Mg3Be2Se4Te (Imm2)
functional: GGA-PBEsol
electron effective mass m*: 0.41 m0